Calculated properties

According to transition-state theory on rev-vdW-DF2//r2SCAN+rVV10, the reaction [C4H9S]* + Y(MeCp)3 → MeCp* + [C4H9S]Y(MeCp)2 (Y(MeCp)3 = tris(methylcyclopentadienyl)yttrium) at a full inhibitor layer of butanethiol (bound by BuSH + OH* → C4H9S* + H2O; 3.3 per nm²) on amorphous HfO2 with 6.7 OH per nm² (1.19 nm² cell, gas at 10 Pa) (remark: not checked against measurements; crowded by its periodic images; from a constrained structure, not a true saddle; in the adsorbed product the ligand only bridges to the surface; one patch of a glass that a learned potential made; with estimated vibrations) has a log10 of the net rate per site in s⁻¹, ignoring competing reactions (150 °C) of -10.4, a log10 of the net rate per site in s⁻¹, ignoring competing reactions (250 °C) of -9.1 and a log10 of the net rate per site in s⁻¹, ignoring competing reactions (350 °C) of -8.1.
According to transition-state theory on rev-vdW-DF2//r2SCAN+rVV10, the reaction [C4H9S]* + SiH2(NEt2)2 → NEt2* + [C4H9S]SiH2(NEt2) (SiH2(NEt2)2 = bis(diethylamino)silane) at a full inhibitor layer of butanethiol (bound by BuSH → C4H9S* + ½ H2; 6.1 per nm²), less one molecule per cell, on bare W(110) slab (in-plane cell area 1.48 nm², pressure of the gas 10 Pa) (remark: not checked against measurements; from a constrained structure, not a true saddle; the final products' energy is unknown; the reference layer relaxed to a lower form; with estimated vibrations) has a log10 of the net rate per site in s⁻¹, ignoring competing reactions (150 °C) of -52.0, a log10 of the net rate per site in s⁻¹, ignoring competing reactions (250 °C) of -42.7 and a log10 of the net rate per site in s⁻¹, ignoring competing reactions (350 °C) of -36.4.
At the transition-state theory on optB88-vdW//r2SCAN+rVV10 level, the reaction HfCp2Me2 → Hf(C5H5)2Me* + Me* (HfCp2Me2 = bis(cyclopentadienyl)dimethylhafnium) at a full inhibitor layer of 3-hexyne (bound by hexyne → C6H9* + ½ H2; 2.7 per nm²) on bare Cu(111) slab (in-plane cell area 1.48 nm², pressure of the gas 10 Pa) (remark: not checked against measurements; a product has no bond to the surface, and might desorb; from a constrained structure, not a true saddle; the inhibitors move aside, over an unknown barrier; the product can fall back, so it assumes a further step that takes 1 s; with estimated vibrations) shows a log10 of the net rate per site in s⁻¹, ignoring competing reactions (150 °C) of -25.0, a log10 of the net rate per site in s⁻¹, ignoring competing reactions (250 °C) of -23.0 and a log10 of the net rate per site in s⁻¹, ignoring competing reactions (350 °C) of -21.5.
According to transition-state theory on r2SCAN+rVV10, the reaction O-H* + MoCl5 → O-MoCl4* + HCl at a full inhibitor layer of bis(dimethylamino)dimethylsilane (bound by SiMe2(NMe2)2 + H* → SiC4H12N* + C2H7N; 2.0 per nm²) on amorphous MoO3 surface bearing 4.1 OH groups per square nanometer, a model of the native oxide on Mo metal (in-plane cell area 1.46 nm², pressure of the gas 10 Pa) (remark: not checked against measurements; a structure isn't fully relaxed; from a constrained structure, not a true saddle; its electronic state is in doubt; one patch of a glass that a learned potential made; with estimated vibrations) has a log10 of the net rate per site in s⁻¹, ignoring competing reactions (250 °C) of 1.3, a log10 of the net rate per site in s⁻¹, ignoring competing reactions (400 °C) of 0.9 and a log10 of the net rate per site in s⁻¹, ignoring competing reactions (550 °C) of 0.7.
At the transition-state theory on HSE06-D3(BJ)//r2SCAN+rVV10 level, the reaction [C6H6O3P]* + Ru(tmm)(CO)3 → [C6H6O3P]Ru(tmm)(CO)2* + CO (Ru(tmm)(CO)3 = tricarbonyl(trimethylenemethane)ruthenium) at a full inhibitor layer of phenylphosphonic acid (bound by PhPO3H2 + OH* → PC6H6O3* + H2O; 3.4 per nm²) on amorphous SiO2 with 4.1×10¹⁴ OH/cm² (in-plane cell area 1.45 nm², pressure of the gas 10 Pa) (remark: not checked against measurements; an unconfirmed saddle; one patch of a glass that a learned potential made; the slab has a lower form; with estimated vibrations) shows a log10 of the net rate per site in s⁻¹, ignoring competing reactions (150 °C) of -17.4, a log10 of the net rate per site in s⁻¹, ignoring competing reactions (250 °C) of -14.4 and a log10 of the net rate per site in s⁻¹, ignoring competing reactions (350 °C) of -12.3.
At the transition-state theory on rev-vdW-DF2//r2SCAN+rVV10 level, the reaction MoCl5 → MoCl4* + Cl* at a full inhibitor layer of ethanethiol (bound by EtSH → C2H5S* + ½ H2; 5.0 per nm²), less one molecule per cell, on clean TiN(100) surface (in-plane cell area 1.78 nm², pressure of the gas 10 Pa) (remark: not checked against measurements; from a constrained structure, not a true saddle; the product can fall back, so it assumes a further step that takes 1 s; with estimated vibrations) shows a log10 of the net rate per site in s⁻¹, ignoring competing reactions (250 °C) of -3.1, a log10 of the net rate per site in s⁻¹, ignoring competing reactions (400 °C) of -2.3 and a log10 of the net rate per site in s⁻¹, ignoring competing reactions (550 °C) of -1.8.
At the transition-state theory on rev-vdW-DF2//r2SCAN+rVV10 level, the reaction Ru(EtCp)2 → Ru(EtCp)* + EtCp* (Ru(EtCp)2 = bis(ethylcyclopentadienyl)ruthenium) at a full inhibitor layer of aniline (bound by aniline → C6H6N* + H*; 2.7 per nm²), less one molecule per cell, on clean amorphous Al2O3 (in-plane cell area 1.11 nm², pressure of the gas 10 Pa) (remark: not checked against measurements; an unconfirmed saddle; crowded by its periodic images; one patch of a glass that a learned potential made; the product can fall back, so it assumes a further step that takes 1 s; with estimated vibrations) shows a log10 of the net rate per site in s⁻¹, ignoring competing reactions (150 °C) of -44.2, a log10 of the net rate per site in s⁻¹, ignoring competing reactions (250 °C) of -38.4 and a log10 of the net rate per site in s⁻¹, ignoring competing reactions (350 °C) of -34.4.
At the transition-state theory on r2SCAN+rVV10 level, the reaction [C4H9S]* + Si(OH)(OtBu)3 → OH* + [C4H9S]Si(OtBu)3 (Si(OH)(OtBu)3 = tris(tert-butoxy)(hydroxy)silane) at a full inhibitor layer of butanethiol (bound by BuSH → C4H9S* + ½ H2; 5.7 per nm²), less one molecule per cell, on bare Ru(0001) slab (in-plane cell area 1.57 nm², pressure of the gas 10 Pa) (remark: not checked against measurements; a surface atom is drawn up, over an unknown barrier; an inhibitor lifts off the surface, over an unknown barrier; from a constrained structure, not a true saddle; the final products' energy is unknown; with estimated vibrations) shows a log10 of the net rate per site in s⁻¹, ignoring competing reactions (150 °C) of -81.0, a log10 of the net rate per site in s⁻¹, ignoring competing reactions (250 °C) of -66.0 and a log10 of the net rate per site in s⁻¹, ignoring competing reactions (350 °C) of -55.7.
According to transition-state theory on HSE06-D3(BJ)//r2SCAN+rVV10, the reaction N-H* + HfCl4 → N-HfCl3* + HCl at a full inhibitor layer of pinacolborane (bound by HBpin + H* → BC6H12O2* + H2; 1.7 per nm²) on amorphous Si3N4 with 4.3×10¹⁴ cm⁻² NH2 and 4.3×10¹⁴ cm⁻² NH (in-plane cell area 1.16 nm², pressure of the gas 10 Pa) (remark: not checked against measurements; an unconfirmed saddle; its edge-sharing tetrahedra may be unusually reactive; one patch of a glass that a learned potential made; the separated products may be too high; the slab has a lower form; with estimated vibrations) has a log10 of the net rate per site in s⁻¹, ignoring competing reactions (150 °C) of -2.2, a log10 of the net rate per site in s⁻¹, ignoring competing reactions (250 °C) of 0.9 and a log10 of the net rate per site in s⁻¹, ignoring competing reactions (350 °C) of 2.9.
According to transition-state theory on optB88-vdW//r2SCAN+rVV10, the reaction Mo(cht)(CO)2* + H2 → Mo(cht)(CO)(H2)* + CO on AlN(0001), with NH2 on three in four of the top Al atoms and NH3 on the rest, carrying the product of Mo(cht)(CO)3 → Mo(cht)(CO)2* + CO (in-plane cell area 1.00 nm², pressure of the gas 10 Pa) (remark: not checked against measurements; the ligand could probably leave far faster unaided; the polar slab has an unscreened field; with estimated vibrations) has a log10 of the net rate per site in s⁻¹, ignoring competing reactions (150 °C) of -19.0, a log10 of the net rate per site in s⁻¹, ignoring competing reactions (250 °C) of -14.7, a log10 of the net rate per site in s⁻¹, ignoring competing reactions (350 °C) of -11.7 and a log10 of the net rate per site in s⁻¹, ignoring competing reactions (450 °C) of -9.6.